Compound; Space group; Theory; Bulk modulus B [GPa]
orthorhombic In3BP3Sb; No. 38; PET-OMat-S (machine-learned potential); 62
tetragonal KTlTe2; No. 140; DFT-LDA; 23